At the DFT (r2SCAN) level, PdP₂ (palladium diphosphide) in Pa3̄, no. 205 (keeping the NiP₂ lattice) shows an arithmetic mean of the Voigt and Reuss shear moduli of 129.1 GPa, an E_Hill of 341.3 GPa, an elastic stiffness c11 of 577.3 GPa, an elastic stiffness c12 of 191.2 GPa and an elastic stiffness c44 of 98.06 GPa.

According to PET-OMat-S (machine-learned potential), CrRu₅Si₄ in P4/mmm, no. 123 (remark: not the ground state) has an arithmetic mean of the Voigt and Reuss shear moduli of 116.6 GPa, an E_Hill of 300.6 GPa, an elastic stiffness c11 of 431.3 GPa, an elastic stiffness c12 of 112.3 GPa, an elastic stiffness c13 of 154.4 GPa and an elastic stiffness c33 of 432.9 GPa.

According to DFT (PBEsol), CsRbPdC2 in P3m1 has an arithmetic mean of the Voigt and Reuss shear moduli of 13.41 GPa, an E_Hill of 35.56 GPa, an elastic stiffness c11 of 34.38 GPa, an elastic stiffness c12 of 18.45 GPa and an elastic stiffness c13 of 11.25 GPa.

According to PET-MAD-S 1.6 (machine-learned potential), SrLa₃Te₄ in Cmmm, no. 65 has an arithmetic mean of the Voigt and Reuss shear moduli of 13.13 GPa, an E_Hill of 36.13 GPa, a Voigt-Reuss-Hill Poisson ratio ν_VRH of 0.375, a longitudinal wave velocity of the polycrystalline aggregate of 3.279 km/s, an aggregate shear-wave velocity V_S of 1.464 km/s and a θ_D^el of 151.3 K.

According to SevenNet-0 (machine-learned potential), TiMo₃ in Fm3̄m, no. 225 (5 GPa) has an arithmetic mean of the Voigt and Reuss shear moduli of 32.76 GPa, an E_Hill of 94.08 GPa, an elastic stiffness c11 of 304.6 GPa, an elastic stiffness c12 of 214.7 GPa, an elastic stiffness c44 of 26.45 GPa and a Voigt-Reuss-Hill Poisson ratio ν_VRH of 0.436.

At the MACE-MPA-0 (machine-learned potential) level, Cd₃HgS₂Te₂ in Pm, no. 6 shows an arithmetic mean of the Voigt and Reuss shear moduli of 13.55 GPa, an E_Hill of 36.49 GPa, a Voigt-Reuss-Hill Poisson ratio ν_VRH of 0.346, a longitudinal wave velocity of the polycrystalline aggregate of 3.191 km/s, an aggregate shear-wave velocity V_S of 1.548 km/s and a θ_D^el of 164.1 K.

At the rigid-ion Morse (force field) level, Gd2Ti2O7 in C2/m shows an arithmetic mean of the Voigt and Reuss shear moduli of 41.51 GPa, an E_Hill of 109.1 GPa, a Voigt-Reuss-Hill Poisson ratio ν_VRH of 0.315, a longitudinal wave velocity of the polycrystalline aggregate of 5.472 km/s, an aggregate shear-wave velocity V_S of 2.846 km/s and a θ_D^el of 381.3 K.

According to MACE-MPA-0 (machine-learned potential), La₂Cu₂Se₅ in P4₂/m, no. 84 has an arithmetic mean of the Voigt and Reuss shear moduli of 11.92 GPa, an E_Hill of 33.40 GPa, an elastic stiffness c11 of 77.37 GPa, an elastic stiffness c12 of 42.98 GPa, an elastic stiffness c13 of 49.16 GPa and an elastic stiffness c33 of 66.19 GPa.

According to DFT (r2SCAN), Sr₂PI in R3̄m, no. 166 (keeping the Sr₂AsI lattice) has an arithmetic mean of the Voigt and Reuss shear moduli of 18.05 GPa, an E_Hill of 44.07 GPa, an elastic stiffness c11 of 57.76 GPa, an elastic stiffness c12 of 13.68 GPa and an elastic stiffness c13 of 13.62 GPa.

According to PET-OMAD-S (machine-learned potential), HfZr₂N₂ in Immm, no. 71 has an arithmetic mean of the Voigt and Reuss shear moduli of 94.39 GPa, an E_Hill of 241.9 GPa, a Voigt-Reuss-Hill Poisson ratio ν_VRH of 0.282, a longitudinal wave velocity of the polycrystalline aggregate of 5.809 km/s, an aggregate shear-wave velocity V_S of 3.203 km/s and a θ_D^el of 440.5 K.

At the PET-MAD-S 1.6 (machine-learned potential) level, ordered Sc₀.₅In₀.₅N in R3̄m, no. 166 shows an arithmetic mean of the Voigt and Reuss shear moduli of 114.4 GPa, an E_Hill of 286.8 GPa, an elastic stiffness c11 of 385.7 GPa, an elastic stiffness c12 of 109.6 GPa, an elastic stiffness c13 of 95.03 GPa and an elastic stiffness c33 of 373.6 GPa.

At the PET-MAD-S 1.6 (machine-learned potential) level, Cs₂ZnSi in Cmcm, no. 63 shows an arithmetic mean of the Voigt and Reuss shear moduli of 7.21 GPa, an E_Hill of 18.76 GPa, a Voigt-Reuss-Hill Poisson ratio ν_VRH of 0.300, a longitudinal wave velocity of the polycrystalline aggregate of 2.532 km/s, an aggregate shear-wave velocity V_S of 1.352 km/s and a θ_D^el of 134.0 K.

At the vdW-DF2 level, MgP₂O₆ (magnesium metaphosphate) in P3̄1m, no. 162 (keeping the MgAs₂O₆ lattice) shows an arithmetic mean of the Voigt and Reuss shear moduli of 56.78 GPa, an E_Hill of 133.2 GPa, an elastic stiffness c11 of 199.5 GPa, an elastic stiffness c12 of 59.86 GPa and an elastic stiffness c13 of -3.02 GPa.

According to MACE-MPA-0 (machine-learned potential), NbPd₉Au₂ in I4/mmm, no. 139 has an arithmetic mean of the Voigt and Reuss shear moduli of 58.73 GPa, an E_Hill of 157.1 GPa, an elastic stiffness c11 of 252.3 GPa, an elastic stiffness c12 of 89.26 GPa, an elastic stiffness c13 of 140.8 GPa and an elastic stiffness c33 of 205.5 GPa.

At the PET-OMat-S (machine-learned potential) level, ZrTi₂V₆ in C2/m, no. 12 (keeping the ZrTi₂Nb₆ lattice) shows an arithmetic mean of the Voigt and Reuss shear moduli of 15.73 GPa, an E_Hill of 41.57 GPa, a Voigt-Reuss-Hill Poisson ratio ν_VRH of 0.322, a longitudinal wave velocity of the polycrystalline aggregate of 3.492 km/s, an aggregate shear-wave velocity V_S of 1.791 km/s and a θ_D^el of 225.7 K.

According to PET-MAD-S 1.6 (machine-learned potential), MgCuS2 in P3m1 has an arithmetic mean of the Voigt and Reuss shear moduli of 18.06 GPa, an E_Hill of 49.61 GPa, an elastic stiffness c11 of 89.28 GPa, an elastic stiffness c12 of 54.57 GPa, an elastic stiffness c13 of 46.70 GPa and an elastic stiffness c33 of 116.7 GPa.

According to SevenNet-0 (machine-learned potential), Nb2HfTaC2N2 in C2/m has an arithmetic mean of the Voigt and Reuss shear moduli of 106.8 GPa, an E_Hill of 285.2 GPa, a Voigt-Reuss-Hill Poisson ratio ν_VRH of 0.335, a longitudinal wave velocity of the polycrystalline aggregate of 6.295 km/s, an aggregate shear-wave velocity V_S of 3.135 km/s and a θ_D^el of 465.2 K.

At the PET-MAD-S 1.6 (machine-learned potential) level, Rb₂MgZnF₆ in Fm3̄m, no. 225 shows an arithmetic mean of the Voigt and Reuss shear moduli of 44.45 GPa, an E_Hill of 111.7 GPa, an elastic stiffness c11 of 128.9 GPa, an elastic stiffness c12 of 49.98 GPa, an elastic stiffness c44 of 48.14 GPa and a Voigt-Reuss-Hill Poisson ratio ν_VRH of 0.256.

According to MACE-MPA-0 (machine-learned potential), CoPt₄Ni₈ in C2/m, no. 12 has an arithmetic mean of the Voigt and Reuss shear moduli of 87.60 GPa, an E_Hill of 231.9 GPa, a Voigt-Reuss-Hill Poisson ratio ν_VRH of 0.324, a longitudinal wave velocity of the polycrystalline aggregate of 5.025 km/s, an aggregate shear-wave velocity V_S of 2.566 km/s and a θ_D^el of 368.2 K.

At the PET-MAD-S 1.6 (machine-learned potential) level, TiRhCuSn in F4̄3m, no. 216 (remark: doubtful: the cell is unstable against strain in DFT) shows an arithmetic mean of the Voigt and Reuss shear moduli of 39.63 GPa, an E_Hill of 109.5 GPa, an elastic stiffness c11 of 184.3 GPa, an elastic stiffness c12 of 138.7 GPa, an elastic stiffness c44 of 57.44 GPa and a Voigt-Reuss-Hill Poisson ratio ν_VRH of 0.381.

According to SevenNet-l3i5 (machine-learned potential), CeNiHg in P6̄2m, no. 189 has an arithmetic mean of the Voigt and Reuss shear moduli of 20.58 GPa, an E_Hill of 56.39 GPa, an elastic stiffness c11 of 94.40 GPa, an elastic stiffness c12 of 58.02 GPa, an elastic stiffness c13 of 63.93 GPa and an elastic stiffness c33 of 90.90 GPa.

According to DFT (PBEsol), SrTeWO6 in P3 has an arithmetic mean of the Voigt and Reuss shear moduli of 28.36 GPa, an E_Hill of 73.50 GPa, an elastic stiffness c11 of 140.0 GPa, an elastic stiffness c12 of 85.69 GPa and an elastic stiffness c13 of 32.60 GPa.

According to MACE-MPA-0 (machine-learned potential), Nb₅W₄ in I4/mmm, no. 139 has an arithmetic mean of the Voigt and Reuss shear moduli of 71.65 GPa, an E_Hill of 196.4 GPa, an elastic stiffness c11 of 431.5 GPa, an elastic stiffness c12 of 160.0 GPa, an elastic stiffness c13 of 165.1 GPa and an elastic stiffness c33 of 437.6 GPa.

At the SevenNet-0 (machine-learned potential) level, ZnSiO₃ (zinc metasilicate) in R3c, no. 161 shows an arithmetic mean of the Voigt and Reuss shear moduli of 118.0 GPa, an E_Hill of 299.1 GPa, an elastic stiffness c11 of 438.6 GPa, an elastic stiffness c12 of 186.7 GPa, an elastic stiffness c13 of 100.3 GPa and an elastic stiffness c33 of 325.6 GPa.